{"formula": "a Ge vacancy near the interface of SiO2 on Si0.75Ge0.25(110) strained to Si", "case": "2.9 Å into the Si0.75Ge0.25 from interface 1, at a site bonded to 1 Ge + 3 Si", "xc": "DFT-HSE06", "remark": "one site in one model; this method missed its lab check", "energy of the -1/-2 transition level relative to the valence-band edge of Si0.75Ge0.25 [eV]": 0.77, "E_CBM(Si0.75Ge0.25) − ε(-1/-2) [eV]": 0.13, "thermodynamic transition level ε(-1/-2) relative to the valence band maximum of amorphous SiO2 [eV]": 4.58, "trap depth below the conduction band of amorphous SiO2, -1/-2 transition [eV]": 2.89}
{"formula": "MgO", "sg": "Fm-3m", "case": "Na(Mg)-Al(Mg) complex, charge 0, atom: Na with 6 O at 2.21 to 2.22 Å, part of the defect", "xc": "DFT-r2SCAN", "ground-state Bader charge of Na [e]": 0.82}
{"formula": "gaseous BCl(NH2)2", "case": "name: diaminochloroborane", "xc": "binary-encounter-Bethe (BEB) theory on G0W0 levels//ωB97X-D3(BJ)", "remark": "not checked against measurements", "10 eV total electron ionisation (EI) cross-section [Å²]": 0.00152, "12 eV total electron ionisation (EI) cross-section [Å²]": 0.388, "15 eV total electron ionisation (EI) cross-section [Å²]": 1.61, "20 eV total electron ionisation (EI) cross-section [Å²]": 3.90, "30 eV total electron ionisation (EI) cross-section [Å²]": 7.30, "50 eV total electron ionisation (EI) cross-section [Å²]": 10.2}
{"formula": "the reaction 8 Ti(CH3)Cl3(g) + 2 SiH4(g) → TiSi2(s) + 3 TiCl4(g) + 4 TiCl3(g) + 8 CH4(g)", "xc": "ωB97M-V with measured sublimation enthalpies and rev-vdW-DF2's formation energy of the solid", "remark": "this method missed its lab check", "ΔH(298 K) of reaction [eV]": -5.21}
{"formula": "amorphous In-Ga-Zn-O (In:Ga:Zn = 1:2:1)", "case": "Ga atom (bonded to 4 O and 1 H; to 4 O without the defect; 1.75 Å from the defect) at an O vacancy with one H 3.9 Å away (charge -1; as H on metal; the missing O was bonded to 1 In, 2 Ga and 1 Zn; the metals nearest to the vacant site are Ga at 1.8 Å, In at 2.0 Å, In at 2.2 Å, Zn at 2.5 Å and In at 3.2 Å)", "xc": "DFT-r2SCAN", "remark": "not checked against measurements; a learned potential made the glass; the structure isn't a minimum in HSE06; metals trap two of the electrons, and in HSE06 such forms are almost never as stable as charge +1; without the cell's charged background, about 0.2 eV higher per unit of positive charge; with the core hole its sign may differ", "initial-state Ga 1s core-level binding energy shift relative to the Ga average in the defect-free film [eV]": -0.29, "initial-state ΔBE(Ga 1s) vs. the same atom without the defect [eV]": -0.03}
{"formula": "NiSi", "sg": "Pnma", "case": "Pt_Ni-H_i pair, MnP type structure, 96-site supercell, 3.38 Å apart, sharing 1 host neighbour, H beside 3 Ni and 2 Si", "xc": "DFT-r2SCAN", "V_rel(pair) − ΣV_rel(isolated defects) [Å^3]": 0.0, "maximum displacement d_max of the host atoms [Å]": 0.16, "QTAIM atomic charge q(Pt) [e]": -1.65, "nearest Pt–Si separation [Å]": 2.36, "off-center displacement of Pt [Å]": 0.05, "QTAIM atomic charge q(H) [e]": -0.28}
{"formula": "aqueous-phase scission of the molybdenum–oxygen bond in MoO2(OH)-OMoO2OH (a molecular model for MoO3) by the F⁻ ion", "case": "6 further explicit waters, etchant at 1 mol/L, a path on which the metal first binds the new group", "xc": "LC-ωPBE-D3(BJ)/SMD//B3LYP-D4", "remark": "this method missed its lab check; no saddle was found, so a constrained structure stands in for it; includes the metal's uptake of water; the metal may hold too few waters; forms with a further bridge, which can be much lower, were left out", "Gibbs free energy of TS2 (Mo–O bond cleavage) relative to the separated reactants at 25 °C [kJ/mol]": -26.7}
{"formula": "MgZnO2 (Pmc21) with Nb on 12.5% of the Mg sites (2.6×10²¹ cm⁻³)", "case": "ordered alloy, periodic array of neutral dopants, at the undoped r2SCAN lattice, no spin-orbit coupling", "xc": "HSE06 on r2SCAN geometries", "remark": "this method missed its lab check", "computed doping-induced change in the separation of the host-like conduction and valence band edges [eV]": -0.209}